r2SCAN50 gives orthorhombic ScGaAl2N4 in Cmmm (at 6 GPa) a calculated E_gap of 6.59 eV.

PET-OMat-S (machine-learned potential) predicts that tetragonal MgSc3Cu2 in P4/mmm has a lowest optical phonon frequency at Γ (imaginary shown as negative) of 88.48 cm⁻¹.